We ran ωB97M(2)//PBE0-D3(BJ) on the gas-phase reaction SiHMe(OEt)2 + NH3 → SiH(NH2)(OEt)2 + CH4 (remark: not checked against measurements; the barrier from the reactants' complex may be much higher) and found that its Δ‡H (one step, 298 K, from separated reactants) is 201.1 kJ/mol.